According to r²SCAN, Ho2S4Zn [Pnma, #62] has a bulk modulus of 73 GPa.
According to r²SCAN, Mn2Pd3 [Cmmm, #65] has a bulk modulus of 147 GPa.
At the PBEsol level, S2Sc3Se2 [C2/m, #12] shows a bulk modulus of 68 GPa.
At the r2SCAN+U level, Ca2CrWO6 [P-1] shows a bulk modulus of 185 GPa.
According to r²SCAN, Al2Si4W3 [C2, #5] has a bulk modulus of 215 GPa.
At the r2SCAN+rVV10 level, Th2Os2Ga [C2/c] shows a bulk modulus of 132 GPa.
According to r2SCAN+rVV10, Ag16S8Se16Sn7W [Pm, #6] has a bulk modulus of 44 GPa.
At the r2SCAN+rVV10 level, Sr8Bi5Br [I-4] shows a bulk modulus of 31 GPa.
According to r²SCAN, CsSc3Te4 [P-3m1] has a bulk modulus of 42 GPa.
According to r2SCAN+rVV10, Dy5GeSe4 [I4/m, #87] has a bulk modulus of 86 GPa.
At the r²SCAN level, BaY2PdO5 [P4/mbm] shows a bulk modulus of 146 GPa.
According to LDA, BGe3Ta5 [P63/mcm, #193] has a bulk modulus of 230 GPa.